[hybrid DFT (HSE06)] zinc-blende gallium phosphide, N–H complex (N_P–H_i), charge 0, spin 1/2, about C3v symmetry, nucleus: P with 4 Ga at 2.35 to 2.36 Å, 5.81 Å from the atom with the most spin, mean of 3 alike (remark: the isotropic part lacks core polarization): ³¹P Fermi contact hyperfine constant = 55.8 MHz, b(³¹P) (A∥ = a + 2b) = 5.77 MHz